Computed values

Crystal & Symmetry & Case & Functional & Remark & Result \\
\hline
bare α-Al2O3(0001) & - & C atom (in C2H5; bonded to 3 H and C; one of 2 alike) of reacted AlEt3 (split into C2H5Al (on O) and 2 × C2H5 (on Al)), coverage 0.73 per nm² & PBEsol ΔSCF on r2SCAN+rVV10 geometries & not checked against measurements; other products may be lower & C 1s binding energy shift relative to C bonded to 3 H and C in gas-phase AlEt3 -1.60 eV \\
amorphous SiO$_{2}$ slab bearing 4.1 OH per square nanometer of surface & - & band of the symmetric N-C stretch of CH3 bonded to N (mixed with the rock of CH3 bonded to N; 2 modes per cell) at the reacting site before the step O-H* + O-Hf(C5H5)(NMe2)2* → (O)2Hf(C5H5)(NMe2)* + HNMe2 (earlier: HfCp(NMe2)3 binds at O-H and loses NMe2 as HNMe2), 1.5 nm² cell & DFT-PBEsol & one small patch, and a learned potential made the glass & average length of the stretching bonds 1.456 angstrom \\
Kr + I system (two neutral atoms in free space) & - & lowest electronic state found, head-on collision, by centre-of-mass energy & scalar-relativistic Hartree-Fock & not checked against measurements & distance of closest approach at 1 eV 2.755 angstrom; distance of closest approach at 3 eV 2.380 angstrom; distance of closest approach at 10 eV 1.975 angstrom; distance of closest approach at 30 eV 1.609 angstrom; distance of closest approach at 100 eV 1.253 angstrom; distance of closest approach at 300 eV 0.955 angstrom \\
isolated HfO$_{2}$(111) slab of 5 cation planes built from the cubic P$\bar{4}$3m phase & - & with 2 × (O replaced by NH) on each face per 44 Å² cell & r2SCAN+rVV10 & not checked against measurements; the film left that phase as it relaxed, and what it became depends on the search; sensitive to the arrangement of H & ⟨d(NH–cation)⟩ for NH shared by 2 cations (lower-vacuum-level surface) 2.14 angstrom; ⟨q$_{Bader}$⟩ for NH coordinated by 2 cations on the lower-E$_{vac}$ surface -1.22 e; ⟨d(NH–cation)⟩ for NH shared by 3 cations (lower-vacuum-level surface) 2.27 angstrom; ⟨q$_{Bader}$⟩ for NH coordinated by 3 cations on the lower-E$_{vac}$ surface -1.24 e; mean bond length of oxygen with 3 cation neighbours on the face of lower vacuum level E$_{vac}$ 2.14 angstrom; average Bader charge of 3-fold cation-coordinated oxygen at the lower-vacuum-level surface -1.35 e \\
elemental ruthenium & Fm$\bar{3}$m, no. 225 & mode I cleavage on (100), cut between atomic planes 1.89 Å apart & DFT (r2SCAN) & r2SCAN probably overstates the clean faces' magnetism & traction at a rigid opening displacement of 0.15 Å 21.6 GPa; traction at a rigid opening displacement of 0.3 Å 35.1 GPa; traction at a rigid opening displacement of 0.45 Å 41.8 GPa; traction at a rigid opening displacement of 0.6 Å 43.5 GPa; traction at a rigid opening displacement of 0.8 Å 41.6 GPa; traction at a rigid opening displacement of 1.05 Å 36.2 GPa \\
an isolated pair of neutral Mg and Nb atoms & - & lowest electronic state found, positive if the Nb end is positive & scalar-relativistic r2SCAN & - & dipole moment with the atoms 0.5 Å apart 2.30 D; dipole moment with the atoms 0.6 Å apart 3.73 D; dipole moment with the atoms 0.7 Å apart 3.83 D; dipole moment with the atoms 0.8 Å apart 3.72 D; dipole moment with the atoms 0.9 Å apart 2.41 D; dipole moment with the atoms 1 Å apart 1.41 D \\
gaseous AuBr & - & name: gold monobromide & r2SCAN-D4//ωB97X-D3(BJ) & not checked against measurements; includes a large, rough spin-orbit shift & vertical ionisation energy (VIE) 9.77 eV; adiabatic ionization potential 9.78 eV \\
clean RuAl(110) & - & surface Ru atom (bonded to H, 6 Al and 4 Ru; level with the adsorbate-free surface's top heavy atom) beside intact adsorbed AlEt3, coverage 1.00 per nm² & PBEsol ΔSCF on r2SCAN+rVV10 geometries & its lab check passed, but had no case like this & Ru 3d5/2 core-level shift with respect to the substrate line -0.02 eV \\